## Si-doped Σ9 (221)[1-10] symmetric tilt grain boundary of fcc Cu, Cu-site substitution at the loosest site, GB area per solute 0.77 nm²
DFT (r2SCAN) results
remark: this method missed its lab check
segregation energy from a substitutional site in bulk Cu (negative if bound): -0.03 eV